Calculated properties

Task: estimate the hybrid DFT (HSE06) result for tetragonal LiAgGa2S4 [I-42m].
Answer: unit-cell parameter a 5.283 Å, c-axis lattice parameter 11.89 Å, ρ_calc 3.828 g/cm3, mean nearest-neighbour (NN) spacing 2.345 Å, shortest bond length from Ag to its first coordination sphere 2.540 Å and longest Ag–neighbour distance in the first coordination sphere 2.540 Å